First-principles data

NaH3Co2Mo2O10 (space group C2/m), Cu substituting for Co, 1 in 4 / PBEsol (remark: doubtful: the cell isn't fully relaxed) / substitutional energy 0.23 eV
Ga4Al4As7Sb (space group Cm), In substituting for Al (site 4 of 4), 1 in 8 / TM (remark: doubtful: it includes the strain energy of another functional's geometry) / substitutional energy 0.53 eV